Calculated properties

According to one-shot HSE06 on r2SCAN+rVV10 orbitals and geometries, an unsupported (111) nanosheet comprising 5 cationic layers of orthorhombic Pbcn-Hf0.5Zr0.5O2 (indexed on a 4.9 × 5.7 × 5.2 Å cell, Hf and Zr in alternate planes, with 1 HF taken up on each face per 48 Å² cell) (remark: not checked against measurements; it may have no barrier to the lower form; only metastable) has a surface energy γ (mean of both faces, relative to the crystal and free HF at 0 K) of 0.51 J m⁻² and an energy with respect to the bulk monoclinic (P21/c) phase and isolated HF at 0 K of 236.3 meV per cation.

At the LDA on rescaled PBEsol geometries level, the (223) facet of titanium nitride (Fm-3m, no. 225) (unreconstructed, vicinal to Ti-ended (111), second lowest-energy edge termination in PBEsol at midway chemical potentials, whose least coordinated atom is Ti with 3 neighbours, with 0.33 more N atoms per period than the crystal and its terraces would have) (remark: not checked against measurements) shows a surface energy γ (chemical potentials midway between the pure elements' limits) of 3.98 J m⁻².

At the PBEsol on r2SCAN+rVV10 geometries level, a freestanding (001)-oriented film of SnO2 in the α-PbO2 structure (Pbcn, 3 cation layers thick) (indexed on a 4.7 × 5.7 × 5.2 Å cell, bare) (remark: not checked against measurements) shows a surface energy γ (mean of both faces) of 1.55 J m⁻², an energy relative to bulk rutile (P42/mnm) of 918.4 meV per cation, an E_rel of the parent bulk (ref. bulk rutile, P42/mnm) of 42.4 meV per cation and a magnitude of the vacuum-level offset between the two faces of 0.00 eV.

According to r2SCAN on r2SCAN+rVV10 geometries, the 7-cation-layer α-Ga2O3(10-10) slab (corundum, R-3c) in vacuum (indexed on a 5.0 × 5.0 × 13.4 Å cell, bare) (remark: not checked against measurements; it may have no barrier to the lower form; only metastable) has a surface energy γ (mean of both faces) of 1.75 J m⁻², a relative energy vs. the bulk β-C2/m structure of 550.5 meV per cation and a magnitude of the vacuum-level offset between the two faces of 0.00 eV.

According to r2SCAN+rVV10, an unsupported (011) nanosheet comprising 12 cationic layers of orthorhombic Pbcn-ZrO2 (indexed on a 5.0 × 5.6 × 5.2 Å cell, bare) (remark: not checked against measurements; the Pbcn crystal isn't quite a minimum; it may have no barrier to the lower form; only metastable) has a surface energy γ (mean of both faces) of 1.93 J m⁻², an excess energy over the monoclinic bulk crystal (space group P21/c) of 529.0 meV per cation and an E − E_min (E_min: lowest energy found for this film) of 54 meV per cation.

At the PBEsol on r2SCAN+rVV10 geometries level, a free-standing (110) film of 6 cation layers cut from rutile (P42/mnm) GeO2 (2×1 cell, bare) (remark: not checked against measurements) shows a surface energy γ (mean of both faces) of 1.03 J m⁻², an energy relative to bulk rutile (P42/mnm) of 191.8 meV per cation and a magnitude of the vacuum-level offset between the two faces of 0.00 eV.

According to r2SCAN on r2SCAN+rVV10 geometries, an unsupported 6-cation-layer HfO2 (001) slab cleaved from the tetragonal P42/nmc phase (indexed on a 3.6 × 3.6 × 5.2 Å cell, at -3% biaxial strain, bare) (remark: not checked against measurements; it may have no barrier to the lower form; only metastable) has a surface energy γ (mean of both faces, relative to the equally strained crystal) of 1.38 J m⁻², an E − E_bulk(monoclinic P21/c, unstrained) of 628.5 meV per cation and a magnitude of the vacuum-level offset between the two faces of 0.00 eV.

According to RPBE on rescaled PBEsol geometries, the (734) facet of tungsten (Im-3m, no. 229) (unreconstructed, vicinal to (211)) (remark: not checked against measurements) has a surface energy γ of 3.34 J m⁻². Experiment gives W (Im-3m) a mean surface energy of 2.9 J/m² (crystal-vapor).

At the PBEsol on r2SCAN+rVV10 geometries level, a freestanding (110)-oriented film of rocksalt AlN (Fm-3m, 10 cation layers thick) (2×2 cell, with 2 H2O taken up on each face per 46 Å² cell) (remark: the same calculation in r2SCAN+rVV10 missed its lab check) shows a surface energy γ (mean of both faces, relative to the crystal and free H2O at 0 K) of 0.40 J m⁻² and an adsorption energy per H2O relative to the bare film (negative if favorable) of -4.334 eV.

At the RPBE on rescaled PBEsol geometries level, the (221) facet of cobalt (Fm-3m, no. 225) (unreconstructed, vicinal to (111)) (remark: not checked against measurements) shows a surface energy γ of 2.08 J m⁻². Experiment gives Co (Fm-3m) a mean surface energy of 1.95 J/m² (solid at melting point).

According to r2SCAN+rVV10 on rescaled PBEsol geometries, the (1 1 -2 11) surface of Ti (P63/mmc) (unreconstructed, vicinal to (0001)) (remark: not checked against measurements; run without spin, though a magnetic state lies lower) has a surface energy γ of 2.48 J m⁻².

At the LDA on r2SCAN+rVV10 geometries level, an unsupported 10-cation-layer (110) film of zinc-blende GaN (space group F-43m) (indexed on a 4.5 × 4.5 × 4.5 Å cell, 2×2 cell, with 6 H2O taken up on each face per 57 Å² cell) (remark: the same calculation in r2SCAN+rVV10 missed its lab check) shows a surface energy γ (mean of both faces, relative to the crystal and free H2O at 0 K) of -1.39 J m⁻² and an adsorption energy per H2O relative to the bare film (negative if favorable) of -2.094 eV.

At the PBEsol level, the (354) facet of nickel (Fm-3m, no. 225) (unreconstructed, vicinal to (111)) (remark: not checked against measurements) shows a surface energy γ of 2.57 J m⁻². In experiments on Ni (Fm-3m), the mean surface energy is 2.28 J/m² (crystal-vapor).

At the PBEsol on r2SCAN+rVV10 geometries level, a free-standing La2O3 (0001) thin film of 4 cation layers (hexagonal, P-3m1) (indexed on a 3.9 × 3.9 × 6.1 Å cell, 2×2 cell, with 3 NH3 taken up on each face per 53 Å² cell) (remark: not checked against measurements) shows a surface energy γ (mean of both faces, relative to the crystal and free NH3 at 0 K) of 0.31 J m⁻², an excess energy over bulk hexagonal (P-3m1) and gas-phase NH3 at 0 K of 128.9 meV per cation and an adsorption energy per NH3 relative to the bare film (negative if favorable) of -0.539 eV.